Calculations on CuSe (F-43m) with SevenNet-0 (machine-learned potential) yield a longitudinal speed of sound in a polycrystal of 4.001 km/s, a transverse speed of sound in a polycrystal of 1.597 km/s and an elastic Debye temperature of 195.7 K.